r²SCAN predicts that SrY4S6 (Cmcm) has an unscreened Drude plasma energy of 2.77 eV, a lowest bare plasma energy over all polarisations of 0.61 eV, a first (lowest) plasmon energy of 1.71 eV, a transparency window width above the plasmon energy of 1.35 eV, a −ε<sub>1</sub>/ε<sub>2</sub> at 633 nm of 0.10 and a solar absorptance of an opaque sample of 62 %.
r²SCAN predicts that intermetallic Sr<sub>2</sub>AgGa (P4/mmm) has an unscreened Drude plasma energy of 4.51 eV, a lowest bare plasma energy over all polarisations of 4.27 eV, a first (lowest) plasmon energy of 8.16 eV, a −ε<sub>1</sub>/ε<sub>2</sub> at 633 nm of 0.50, a solar absorptance of an opaque sample of 34 % and a T<sub>lum</sub> (film thickness 10 nm) of 43 %.
r²SCAN predicts that intermetallic Dy<sub>4</sub>CrGa<sub>12</sub> (Im-3m) has an unscreened Drude plasma energy of 4.05 eV, a first (lowest) plasmon energy of 14.38 eV, a −ε<sub>1</sub>/ε<sub>2</sub> at 633 nm of 0.24, a solar absorptance of an opaque sample of 34 %, a T<sub>lum</sub> (film thickness 10 nm) of 18 % and an average interband dielectric loss factor ε″ over the 800–2500 nm band of 56.
r²SCAN gives MgAl (P4/mmm) an unscreened Drude plasma energy of 9.50 eV, a lowest bare plasma energy over all polarisations of 8.89 eV, a first (lowest) plasmon energy of 13.43 eV, a −ε<sub>1</sub>/ε<sub>2</sub> at 633 nm of 0.84, a solar absorptance of an opaque sample of 18 % and a T<sub>lum</sub> (film thickness 10 nm) of 10 %.